Calculated properties

orthorhombic Ni10Au2In3Co [Pmmm]; PET-OMat-S (machine-learned potential); K_0: 155 GPa
LaNbMnGe2 [I-4m2]; DFT (PBEsol); K_0: 97 GPa
orthorhombic CoNi3Cu4 [Fmm2]; PET-OMat-S (machine-learned potential); K_0: 172 GPa
trigonal TaCrGaC [P-3m1]; DFT (PBEsol); K_0: 203 GPa